| compound | symmetry | theory | result |
|---|---|---|---|
| RbCu2VTe4 | Ama2 | HSE06 | theoretical bandgap energy 1.2 eV |
| LiLa$_{3}$Y$_{3}$Al$_{3}$Se$_{14}$ | P1 | r2SCAN+rVV10 | crystallographic density D$_{x}$ 5.33 g cm⁻³; energy relative to competing phases 11 meV/atom; crystal binding energy relative to isolated atoms 5.03 eV/atom |